Computed values

Task: estimate the DFT (r2SCAN) result for the (111) surface of L12 ScPt3 (Pm-3m).
Answer: γ_surf 1.97 J m⁻²

Task: estimate the r²SCAN+rVV10 result for the (103) facet of chalcopyrite cadmium germanium diphosphide.
Answer: γ_surf 0.92 J m⁻²

Task: estimate the DFT (r2SCAN) result for the (11-22) facet of hexagonal intermetallic Ho5Tl4 (P6_3/mcm, No. 193).
Answer: work function 3.65 eV

Q: What does hybrid DFT (HSE06) give for rhombohedral CuGeAsTe (R3m, No. 160)?
A: The density is 5.71 g/cm3 and the formation energy with respect to competing phases is 57 meV atom⁻¹.

Q: What does r²SCAN+rVV10 give for the (21-30) facet of hexagonal Nb3Se3S (P6_3/m, No. 176)?
A: The γ_surf is 1.00 J m⁻².

Task: estimate the hybrid DFT (HSE06) result for rhombohedral yttrium cyanamide (R-3c, No. 167).
Answer: enthalpy of formation -0.84 eV/atom

Q: What does HSE06 with spin-orbit coupling where it matters, at 300 K give for CdZn3O4 (P3m1)?
A: The conduction-band DOS effective mass from HSE06 is 0.24 m_e.

Q: What does hybrid DFT (HSE06) give for Rb16MnFe15F48 (Fmmm)?
A: The average volume per atom is 14.9 Å³/atom.

Q: What does RPBE give for the (20-1) facet of monoclinic molybdenum diarsenide (C2/m, No. 12)?
A: The H adsorption energy (RPBE) is 0.14 eV, the RPBE-calculated adsorption energy E_ads for OH is 0.605 eV and the DFT-RPBE adsorption energy of atomic hydrogen minus that of OH is -0.47 eV.

Task: estimate the TASK result for Y4Mo4O11 (Pbam).
Answer: calculated energy band gap 0.31 eV

Q: What does DFT (r2SCAN) give for ZrRh2Au (P4/mmm) (remark: the magnetic order is undecided)?
A: The net magnetization is 0.09 μB per atom.

Q: What does DFT (r2SCAN) give for monoclinic Mg3CaSi4O12 (C2, No. 5)?
A: The G is 66 GPa and the modulus of elasticity in tension is 163 GPa.